{"compound": "CsAgCl2 (cesium silver chloride)", "space_group": "R-3m", "method": "DFT (r2SCAN)", "net spin moment [μB/atom]": 0.00}
{"compound": "Cs2BaI4", "space_group": "Imma", "method": "DFT (PBE)", "net spin moment [μB/atom]": 0.00}
{"compound": "YAc2GaO6 (yttrium actinium gallium oxide)", "space_group": "R-3", "method": "hybrid DFT (HSE06)", "net spin moment [μB/atom]": 0.00}
{"compound": "MgCr2O4", "space_group": "Fd-3m", "method": "DFT (r2SCAN)", "net spin moment [μB/atom]": 0.00}
{"compound": "CdIBr", "space_group": "R3m", "method": "r2SCAN+D4", "net spin moment [μB/atom]": 0.00}
{"compound": "CaSn2Cl6 (calcium tin chloride)", "space_group": "P3", "method": "optB86b-vdW", "net spin moment [μB/atom]": 0.00}
{"compound": "W2ReB2C", "space_group": "Cmmm", "method": "BEEF-vdW", "net spin moment [μB/atom]": 0.00}
{"compound": "BiCs2IO6", "space_group": "Fm-3m", "method": "r2SCAN+rVV10", "net spin moment [μB/atom]": 0.00}
{"compound": "Pt2SnSi (platinum tin silicide)", "space_group": "P21/c", "method": "DFT (r2SCAN)", "net spin moment [μB/atom]": 0.00}
{"compound": "intermetallic GdRh3", "space_group": "P63/mmc", "method": "DFT (r2SCAN)", "remark": "the magnetic order is undecided", "net spin moment [μB/atom]": 1.74}
{"compound": "Co19O20 (cobalt oxide)", "space_group": "P-1", "method": "r2SCAN+U", "net spin moment [μB/atom]": 0.00}
{"compound": "Mn2CoP2", "space_group": "P42/nmc", "method": "DFT (r2SCAN)", "net spin moment [μB/atom]": 0.00}
{"compound": "CaCo4Be2B2", "space_group": "P-4", "method": "DFT (r2SCAN)", "net spin moment [μB/atom]": 0.00}
{"compound": "Rh3P2 (rhodium phosphide)", "space_group": "P-4m2", "method": "DFT (r2SCAN)", "net spin moment [μB/atom]": 0.00}
{"compound": "Cu2MnSnTe4", "space_group": "I-42m", "method": "DFT (r2SCAN)", "net spin moment [μB/atom]": 0.00}
{"compound": "Mn4CuGe3O12", "space_group": "P1", "method": "DFT (r2SCAN)", "remark": "the magnetic order is undecided", "net spin moment [μB/atom]": 0.14}
{"compound": "LiEu3N2", "space_group": "P-6m2", "method": "DFT (r2SCAN)", "net spin moment [μB/atom]": 3.45}
{"compound": "intermetallic BaCaPb", "space_group": "Pnma", "method": "hybrid DFT (HSE06)", "net spin moment [μB/atom]": 0.00}
{"compound": "antifluorite dipotassium monoxide", "method": "r2SCAN+U", "net spin moment [μB/atom]": 0.00}
{"compound": "SbCl5", "space_group": "C2/m", "method": "r2SCAN+D4", "net spin moment [μB/atom]": 0.00}
{"compound": "BaNiSi3 (barium nickel silicide)", "space_group": "I4mm", "method": "DFT (r2SCAN)", "net spin moment [μB/atom]": 0.00}
{"compound": "WCa2PN5", "space_group": "Pmc21", "method": "DFT (r2SCAN)", "net spin moment [μB/atom]": 0.00}
{"compound": "KTaO2(TeO3)", "space_group": "P21/m", "method": "DFT (r2SCAN)", "net spin moment [μB/atom]": 0.00}
{"compound": "SnGe4Te5", "space_group": "I4/m", "method": "r2SCAN+rVV10", "net spin moment [μB/atom]": 0.00}